First-principles data

manganese cobalt germanide (Mn4Co11Ge5) (space group R-3m) was studied in DFT (r2SCAN), where its Bader volume averaged over Mn sites equals 10.0 Å³, its Bader volume averaged over Co sites equals 11.3 Å³ and its Bader volume averaged over Ge sites equals 13.3 Å³.

Within r2SCAN+rVV10, silver tin selenide (Ag2SnSe3) (space group Cmc21) is found to have a C44 of 8.6 GPa, a C55 of 9.7 GPa and a C66 of 9.2 GPa.

BaAu3Si2 (space group C2/m) was studied in DFT (r2SCAN) (remark: metallic, and in good metals electrons carry most of the heat), where its bulk-to-shear modulus ratio equals 2.73, its speed of longitudinal sound waves equals 3.46 km/s, its S-wave velocity V_S equals 1.72 km/s, its Debye sound velocity v_D equals 1.93 km/s, its Debye temp. equals 203 K and its minimum phonon thermal conductivity equals 0.48 W m-1 K-1.

Li3Er3SnS8 (space group R-3m) was studied in r2SCAN shifted to the HSE06 gap, where its long-wavelength refractive index equals 2.38, its ε_∞ equals 5.65, its refractive index at a wavelength of 589 nm equals 2.51, its zero-frequency electronic birefringence Δn(0) equals 0.126, its birefringence (λ = 589 nm) equals 0.186 and its lowest photon energy with direct absorption coefficient α_dir ≥ 1 μm⁻¹ equals 1.81 eV.

C16H12CdN10S2 (space group P-1) was studied in r2SCAN+rVV10, where its cadmium 4d occupation number per atom equals 10, its Cd 4d-band center vs. VBM (occupied states) equals -6.62 eV, its carbon 2p occupation number per atom equals 2.6, its C 2p-band center vs. VBM (occupied states) equals -5.15 eV, its nitrogen 2p occupation number per atom equals 3.5 and its N 2p-band center vs. VBM (occupied states) equals -4.18 eV.

Fe6SiB2 (space group Immm) was studied in DFT (r2SCAN), where its density ρ equals 7.11 g/cc.

CuMgP2O7 (space group P21/c) was studied in r2SCAN+U, where its energy above the convex hull equals 0.0 meV per atom and its density ρ equals 3.67 g/cc.

Within DFT (r2SCAN), sodium uranium hafnium nitride (Na4U3HfN8) (space group R-3m) is found to have a V/N of 14 Å³ per atom.

lutetium magnesium chromium oxide (Lu2MgCrO6) (space group P-1) was studied in r2SCAN+U, where its lutetium 5d occupation number per atom equals 1.2, its Lu 5d-band center vs. VBM (occupied states) equals -3.38 eV, its lutetium 4f occupation number per atom equals 14, its Lu 4f-band center vs. VBM (occupied states) equals -2.64 eV, its chromium 3d occupation number per atom equals 3.9 and its Cr 3d-band center vs. VBM (occupied states) equals -3.07 eV.

Within DFT (r2SCAN), TiRh (space group P4/mmm) is found to have a ħω_p (intraband, unscreened) of 5.44 eV, a minimum unscreened plasma energy over polarizations of 4.88 eV, a lowest-energy plasmon of 11.86 eV, a plasmonic quality factor −ε_1/ε_2 at 633 nm of 0.04, a solar absorptance at zero transmittance of 41 % and a T_lum (film thickness 10 nm) of 25 %.

intermetallic MnFePd4Ga2 (space group P4/mmm) was studied in DFT (r2SCAN), where its D(E_F) equals 0.41 per eV per atom.

Within DFT (r2SCAN), calcium palladium neptunium selenide (CaPdNpSe3) (space group P21/m) is found to have a Np magnetic moment of 3.46 Bohr magnetons.